DFT results

1. 2H-aluminum nitride, substitutional Tc impurity at the Al site, charge -2, spin 2, about Cs symmetry, nucleus: Al with 4 N at 1.81 to 1.92 Å, 3.27 Å from the atom with the most spin, mean of 2 alike: HSE (remark: the isotropic part lacks core polarization) principal ²⁷Al hyperfine value (smallest in size) 2.34 MHz, principal ²⁷Al hyperfine value (middle in size) 3.11 MHz, principal ²⁷Al hyperfine value (largest in size) 3.86 MHz